GGA-PBEsol run on Al2Ga2P3As (space group Pm, No. 6), +1.6% [100] uniaxial strain finished: lattice parameter a = 6.497 Å, unit-cell edge length b = 3.874 Å, length of lattice vector c = 6.704 Å, D_calc = 3.555 g cm⁻³, mean nearest-neighbor separation = 2.375 Å, shortest bond length from Ga to its first coordination sphere = 2.369 Å